DFT results

gaseous OsO3F2⁺, doublet, cation of: difluorotrioxoosmium / ωB97X-D3(BJ) / maximum F-Os-O angle 147 deg / smallest O–Os–O bond angle 87 deg / largest O–Os–O bond angle 107 deg